Crystal  Symmetry  Theory  Remark  Formation energy [eV per atom]
SrCa3Pd2Ni2As8  Cm  DFT (LDA)  doubtful: it includes the strain energy of another functional's geometry  -0.7
ordered MgSe0.5Te0.5  #122  DFT-PBEsol  -  -1.0
Ti2ZrC3  #139  DFT-PBEsol  -  -0.8
MoTi4C4  #87  DFT (r2SCAN)  -  -0.9
GaAg2Ca  #166  MACE-MPA-0 (machine-learned potential)  -  -0.3
Sc3YO6  #31  DFT (LDA)  doubtful: it includes the strain energy of another functional's geometry  -3.8
SmCsS2  #194  DFT-PBEsol  -  -1.7
Fe2Ru2V3  #166  r²SCAN+rVV10  doubtful  -0.2